First-principles data

compound & symmetry & theory & result \\
\hline
monoclinic LiMgCl$_{3}$ & No. 12 & DFT (r2SCAN) & energy above hull 21 meV/atom; cohesive energy 3.55 eV/atom; density 2.23 g/cm³ \\
monoclinic La$_{2}$AgPtO$_{6}$ & No. 12 & DFT (r2SCAN) & mean Bader basin volume (Ag) 15.3 Å³; mean Bader basin volume (La) 18.7 Å³; mean Bader basin volume (Pt) 12.4 Å³; mean Bader basin volume (O) 12.2 Å³ \\
monoclinic Rb$_{5}$PaO$_{5}$ & No. 15 & DFT (r2SCAN) & nearest neighbours (Pa–O) 2.13 Å; nearest neighbours (Rb–O) 2.74 Å \\
CsSeS & P-1 & r2SCAN+rVV10 shifted to the HSE06 gap & computed onset above band gap 0.17 eV; onset of direct absorption at 10 per μm 3.04 eV; direct absorption at 589 nm 2.3 per μm; efficiency of an ideal solar cell 0.5 μm thick by direct absorption 22.3 % \\
Ni14GaAs & P4/mmm & DFT (r2SCAN) & states at the Fermi level 1.18 per eV per atom \\
rhombohedral Mn$_{2}$AuC & No. 166 & DFT (r2SCAN) & states at Fermi level with spin-orbit coupling 0.33 per eV per atom \\
orthorhombic Pb$_{3}$IrO$_{7}$ & No. 63 & DFT (r2SCAN) & formation energy -1.04 eV/atom \\
tetragonal Ga$_{2}$Al$_{2}$Sn & No. 127 & DFT (r2SCAN) & electrons per atom (filled shells, Sn 5s) 1.5; band centre from the Fermi level (filled shells, Sn 5s) -6.54 eV; electrons per atom (filled shells, Sn 5p) 2.2; band centre from the Fermi level (filled shells, Sn 5p) -3.62 eV \\
monoclinic NH$_{4}$VBP$_{2}$O$_{8}$(OH) & No. 14 & hybrid DFT (HSE06) & computed band gap 3.43 eV \\
cubic perovskite rubidium calcium fluoride & - & DFT (r2SCAN) & mean Bader charge (Rb) 0.90 e; mean Bader charge (Ca) 1.66 e; mean Bader charge (F) -0.85 e \\
orthorhombic Sc$_{2}$Ru$_{3}$Sn & No. 65 & DFT (r2SCAN) & unscreened plasma energy of free electrons 4.86 eV; least unscreened plasma energy over polarisations 4.53 eV; lowest plasmon 11.70 eV; sunlight absorbed by an opaque piece 48 %; daylight through a 10 nm film 29 %; width of hyperbolic range 0.00 eV \\
Rb3Ac3NpSe8 & R-3m & r2SCAN+rVV10 & computed least direct gap 1.48 eV; computed band gap with spin-orbit coupling 1.22 eV \\
orthorhombic silver tricyanomethanide (AgC$_{4}$N$_{3}$) & No. 46 & r2SCAN+rVV10 & electron effective mass 7.30 m_e \\
trigonal LiBaYBr$_{6}$ & No. 163 & hybrid DFT (HSE06) & computed band gap 5.60 eV \\
MnAl & I41/amd & DFT (r2SCAN) & nearest neighbours (Mn–Al) 2.60 Å \\
tetragonal Sr$_{3}$Nb$_{2}$O$_{7}$ & No. 139 & DFT (r2SCAN) & reflectance (450 nm) 4 %; reflectance (550 nm) 3 %; reflectance (633 nm) 32 %; reflectance (650 nm) 49 % \\
monoclinic Ba$_{2}$CaAg$_{2}$CuF$_{14}$ & No. 15 & r2SCAN+U & field gradient Vzz (Ca) 2.58 ×10²¹ V/m²; field gradient's asymmetry (Ca) 0.37; quadrupole coupling size (Ca) 2.55 MHz; highest NQR line (Ca) 0.539 MHz; field gradient Vzz (Cu) -21.0 ×10²¹ V/m²; field gradient's asymmetry (Cu) 0.42 \\
orthorhombic Hf$_{4}$IrPt$_{3}$ & No. 25 & DFT (r2SCAN) & volume 18.5 Å³/atom \\
monoclinic Na$_{3}$SnSi$_{3}$O$_{9}$F & No. 12 & DFT (r2SCAN) & shear modulus 26.0 GPa; Young's modulus 69.7 GPa; Poisson ratio 0.34; density 3.23 g/cm³; hydrostatic bulk modulus 71.0 GPa; universal anisotropy index 5.8 \\
orthorhombic K$_{2}$SnHCl$_{5}$ & No. 36 & r2SCAN+rVV10 & mean Bader charge (K) 0.86 e; mean Bader charge (Sn) 1.33 e; mean Bader charge (H) 0.38 e; mean Bader charge (Cl) -0.69 e \\
La2Ir3Al & R-3m & DFT (r2SCAN) & colour CIELAB (L*) 78; colour CIELAB (a*) 1; colour CIELAB (b*) 2; colour CIELAB (C*) 2 \\
tetragonal Cs$_{2}$BaCeF$_{8}$ & No. 119 & DFT (r2SCAN) & hole mass (in the ab plane) 7.8 m_e; hole mass (along c) 38 m_e \\
monoclinic C$_{5}$H$_{8}$N$_{4}$O$_{4}$ & No. 9 & r2SCAN+rVV10 shifted to the HSE06 gap & refractive index at 589 nm (at 26° from c) 1.56; refractive index at 589 nm (along b) 1.64; refractive index at 589 nm (at 45° from a) 1.79 \\
Ba2CaMoO6 & C2/m & DFT (r2SCAN) & mean Bader basin volume (Ba) 22.9 Å³; mean Bader basin volume (Ca) 10.8 Å³; mean Bader basin volume (Mo) 8.3 Å³; mean Bader basin volume (O) 13.8 Å³ \\
(NH4)4(HTeOF3)(HTeSO5F3)(SO4) & P1 & r2SCAN+rVV10 & elastic constant (C44) 11.2 GPa; elastic constant (C55) 9.4 GPa; elastic constant (C66) 9.2 GPa; elastic constant (C14) -2.0 GPa; elastic constant (C15) -4.5 GPa; elastic constant (C16) 0.7 GPa \\
monoclinic C$_{7}$H$_{10}$F$_{6}$O$_{3}$ & No. 4 & r2SCAN+rVV10 & gap slope with pressure 113 meV/GPa; computed gap slope with log volume -1.28 eV; computed least direct gap slope with log volume -2.11 eV; hydrostatic bulk modulus 11.3 GPa \\
cubic TaFe$_{4}$Ga & No. 216 & DFT (r2SCAN) & formation energy -0.06 eV/atom \\
monoclinic Tl$_{3}$Pb$_{2}$SbS$_{6}$ & No. 12 & r2SCAN+rVV10 & mean Bader basin volume (Tl) 29.4 Å³; mean Bader basin volume (Pb) 24.6 Å³; mean Bader basin volume (Sb) 15.8 Å³; mean Bader basin volume (S) 27.0 Å³ \\
cubic V$_{6}$RuGe & No. 200 & DFT (r2SCAN) & shear modulus 94.5 GPa; Young's modulus 247 GPa; Poisson ratio 0.31; density 7.48 g/cm³; hydrostatic bulk modulus 217 GPa; universal anisotropy index 0.14 \\
orthorhombic LaZn$_{2}$Al & No. 38 & DFT (r2SCAN) & field gradient Vzz (Al) -0.93 ×10²¹ V/m²; field gradient's asymmetry (Al) 0.53; quadrupole coupling size (Al) 3.30 MHz; highest NQR line (Al) 0.943 MHz \\
monoclinic C$_{10}$H$_{18}$CoN$_{2}$O$_{8}$ & No. 14 & r2SCAN+rVV10 & site moments (Co) 2.59 μB \\
Li2Nb2SeS3 & P3m1 & DFT (r2SCAN) & mean Bader basin volume (Li) 3.4 Å³; mean Bader basin volume (Nb) 13.9 Å³; mean Bader basin volume (Se) 25.9 Å³; mean Bader basin volume (S) 23.7 Å³ \\